Calculated properties

## LiTi₃Se₆ (P-3m1, trigonal), neutral Se vacancy (VSe) (site 1 of 3), supercell of 30 atoms
PBE+D3(BJ) results
mean outward NN displacement Δr around the defect: 0.285 Å
largest displacement magnitude among host-lattice atoms: 0.305 Å

## cubic cuprous nitride, neutral N vacancy (VN), supercell of 32 atoms
r2SCAN meta-GGA results
mean outward NN displacement Δr around the defect: -0.114 Å
largest displacement magnitude among host-lattice atoms: 0.114 Å

## Ta₂NbIr (Fm-3m, cubic), neutral Ta vacancy (VTa), supercell of 32 atoms
r2SCAN meta-GGA results
mean outward NN displacement Δr around the defect: -0.018 Å
largest displacement magnitude among host-lattice atoms: 0.084 Å

## Ni₃Si (trinickel silicide) (Pm-3m, cubic), neutral Si vacancy (VSi), supercell of 32 atoms
DFT (PBEsol) results
mean outward NN displacement Δr around the defect: -0.001 Å
largest displacement magnitude among host-lattice atoms: 0.001 Å

## In₃P₂As (P3m1, trigonal), neutral In antisite on the P site (InP) (site 2 of 4), supercell of 36 atoms
DFT-LDA results
mean outward NN displacement Δr around the defect: 0.169 Å
largest displacement magnitude among host-lattice atoms: 0.214 Å

## Nb₃Sb (P4₂/mmc, tetragonal), neutral Nb antisite on the Sb site (NbSb), -2.4% biaxial strain in the (001) plane, 32-atom supercell
DFT-LDA results
mean outward NN displacement Δr around the defect: -0.014 Å
largest displacement magnitude among host-lattice atoms: 0.024 Å

## PbSi₂C₃ (P6₃mc, hexagonal), neutral Si antisite on the Pb site (SiPb), supercell of 36 atoms
DFT (PBEsol) results
mean outward NN displacement Δr around the defect: -0.271 Å
largest displacement magnitude among host-lattice atoms: 0.324 Å

## GaAl₃O₆ (R3, rhombohedral), neutral Al vacancy (VAl) (site 2 of 3), supercell of 40 atoms
DFT (PBEsol) results
mean outward NN displacement Δr around the defect: 0.177 Å
largest displacement magnitude among host-lattice atoms: 0.230 Å

## SiGe (P3m1, trigonal), neutral Si vacancy (VSi) (site 2 of 6), supercell of 48 atoms
DFT-LDA results
mean outward NN displacement Δr around the defect: -0.184 Å
largest displacement magnitude among host-lattice atoms: 0.367 Å

## GaY₂N₃ (P3m1, trigonal), neutral Y vacancy (VY) (site 1 of 4), supercell of 36 atoms
DFT (PBEsol) results
mean outward NN displacement Δr around the defect: 0.427 Å
largest displacement magnitude among host-lattice atoms: 0.990 Å

## ThAu (Cmcm, orthorhombic), neutral Au vacancy (VAu), +1.5% biaxial strain in the (001) plane, 24-atom supercell
DFT (PBEsol) results
mean outward NN displacement Δr around the defect: -0.076 Å
largest displacement magnitude among host-lattice atoms: 0.176 Å

## LuScSi2O7 (C2), neutral Si vacancy, 33-atom cell
DFT (PBEsol) results
mean outward NN displacement Δr around the defect: 0.142 Å
largest displacement magnitude among host-lattice atoms: 0.620 Å

## ZrWC (P3m1, trigonal), neutral W vacancy (VW), supercell of 27 atoms
DFT (PBEsol) results
mean outward NN displacement Δr around the defect: 0.063 Å
largest displacement magnitude among host-lattice atoms: 0.084 Å

## GaAl₃N₄ (Cm, monoclinic), neutral N vacancy (VN) (site 2 of 4), (001) biaxial strain ε = -2.25% (a {10-11} plane of the underlying hexagonal structure), 32 atoms per cell
DFT (PBEsol) results
mean outward NN displacement Δr around the defect: -0.061 Å
largest displacement magnitude among host-lattice atoms: 0.208 Å

## demicheleite-(Br) (bismuth sulfide bromide) (Pnma, orthorhombic), neutral Br antisite on the S site (BrS), supercell of 24 atoms
r2SCAN+D3(BJ) results
mean outward NN displacement Δr around the defect: 0.213 Å
largest displacement magnitude among host-lattice atoms: 0.439 Å